crystal  system  functional  remark  Sb 5p character of the excess-electron orbital in the relaxed anion [%]  O 2p character of the excess-electron orbital in the relaxed anion [%]  H 1s character of the excess-electron orbital in the relaxed anion [%]  excess-electron MO fraction outside the free atoms' occupied AO shells (optimized anion) [%]  √⟨r²⟩ of the excess-electron orbital at the anion's equilibrium structure [Å]
gaseous SbMe2(OiPr)  name: isopropoxodimethylantimony  ωB97M-V//ωB97X-D3(BJ)  the ion is at best metastable  69  11  4  10  2.4